r2SCAN on HSE06 geometries gives a N–Sn defect pair (N_i–Sn_Hf) in monoclinic HfO2 (charge 0, spin 1/2, about C1 symmetry, nucleus: O with 1 Sn at 2.02 Å and 2 Hf at 2.02 to 2.13 Å, 2.76 Å from the atom with the most spin) an electric quadrupole interaction constant eQV_zz/h of O-17 of -2.43 MHz and a local spin population from Voronoi analysis of 0.023 electrons.